Simulation summary

According to r2SCAN+rVV10, Rb2AmCl5 in Pnma has a mean Bader basin volume (Rb) of 26.3 Å³, a mean Bader basin volume (Am) of 19.6 Å³ and a mean Bader basin volume (Cl) of 31.8 Å³.
At the r2SCAN level, K3VO4 in I-42m shows a mean Bader basin volume (K) of 22.2 Å³, a mean Bader basin volume (V) of 7.9 Å³ and a mean Bader basin volume (O) of 20.8 Å³.
According to r2SCAN, Sr4V2O4(Se2O5)(SeO3)4 in Fdd2 has a mean Bader basin volume (Sr) of 17.1 Å³, a mean Bader basin volume (V) of 7.2 Å³, a mean Bader basin volume (Se) of 15.9 Å³ and a mean Bader basin volume (O) of 15.2 Å³.
At the r2SCAN level, Mg2Ag5Au5 in C2/m shows a mean Bader basin volume (Mg) of 5.9 Å³, a mean Bader basin volume (Ag) of 17.6 Å³ and a mean Bader basin volume (Au) of 21.9 Å³.
At the r2SCAN level, Ni3Ge in P6_3/mmc shows a mean Bader basin volume (Ni) of 10.6 Å³ and a mean Bader basin volume (Ge) of 12.4 Å³.
According to r2SCAN, Pu2RuAg in P4/mmm has a mean Bader basin volume (Pu) of 21.5 Å³, a mean Bader basin volume (Ru) of 21.6 Å³ and a mean Bader basin volume (Ag) of 24.4 Å³.
According to r2SCAN, RuO2 in P2_1/c has a mean Bader basin volume (Ru) of 10.3 Å³ and a mean Bader basin volume (O) of 10.1 Å³.
According to r2SCAN, Zn2Ge2AsP3 in C2 has a mean Bader basin volume (Zn) of 14.8 Å³, a mean Bader basin volume (Ge) of 17.2 Å³, a mean Bader basin volume (As) of 26.4 Å³ and a mean Bader basin volume (P) of 24.6 Å³.
According to r2SCAN+rVV10, rocksalt CsH has a mean Bader basin volume (Cs) of 42.2 Å³ and a mean Bader basin volume (H) of 19.7 Å³.
According to r2SCAN, HgPdIr2O6 in Cmmm has a mean Bader basin volume (Hg) of 17.7 Å³, a mean Bader basin volume (Pd) of 15.9 Å³, a mean Bader basin volume (Ir) of 12.2 Å³ and a mean Bader basin volume (O) of 10.1 Å³.
At the r2SCAN+rVV10 level, Y2P in R-3m shows a mean Bader basin volume (Y) of 25.1 Å³ and a mean Bader basin volume (P) of 32.1 Å³.
At the r2SCAN level, Sr3Pd2Al9 in Immm shows a mean Bader basin volume (Sr) of 18.7 Å³, a mean Bader basin volume (Pd) of 29.0 Å³ and a mean Bader basin volume (Al) of 20.1 Å³.